Simulation summary

Compound & Method & Remark & log10 of the desorption rate constant in s⁻¹ at 200 °C & log10 of the desorption rate constant in s⁻¹ at 300 °C & log10 of the desorption rate constant in s⁻¹ at 400 °C \\
\hline
CH3C(CH3)O adsorbed on Mo(110) & detailed balance with unit sticking on optB88-vdW//rev-vdW-DF2 & the same calculation in rev-vdW-DF2 missed its lab check on binding energies & -2.1 & 1.4 & 3.9 \\